A surface Al atom (bonded to 3 N, and to O of the adsorbate; level with the adsorbate-free surface's top heavy atom; one of 5 alike) beside reacted W(CO)6 (split into C6O5W (on Al and N) and O (on Al)) on clean AlN(101̄0) (1.08 nm⁻² coverage) was studied in r2SCAN on r2SCAN+rVV10 geometries (remark: other products may be lower), where its Bader charge of Al (ground state) equals 2.42 e, its Bader charge of Al (with the core hole, counting its charge) equals 2.72 e and its range of the initial-state Al 2p3/2 shifts over the like atoms (highest less lowest) equals 0.96 eV. Within r²SCAN, the lanthanum–hydrogen complex (La_Al–Hᵢ) in corundum (Al₂O₃) (charge state +1) is found to have a Bader charge of Al (one atom 2.8 Å from the defect's centre) of 2.51 e, a Bader charge of O (mean over 2 atoms 2.8 Å from the defect's centre, the lower in value of 2 sorts there) of -1.67 e, a Bader charge of O (one atom 2.8 Å from the defect's centre, the higher in value of 2 sorts there) of -1.57 e, a Bader charge of O (one atom 3.3 Å from the defect's centre) of -1.67 e, a Bader charge of O (one atom 3.5 Å from the defect's centre, the lower in value of 2 sorts there) of -1.67 e and a Bader charge of O (one atom 3.5 Å from the defect's centre, the higher in value of 2 sorts there) of -1.57 e.